Computed values

Si(110), with one H on each top Si atom, etch step (*Si)(*SiH)SiF2 + HF(g) → (*Si)SiF3 + *SiH2 (HF breaking the Si-Si chain bond; once the site has reacted with 1 HF), 1.25 nm² cell by r2SCAN+rVV10 (remark: not checked against measurements) → E_ads of the reactant (negative if bound) -0.27 eV, reaction energy from separated reactants to product -0.77 eV, reaction energy at the most favourable site found (product relative to separated reactants) -0.92 eV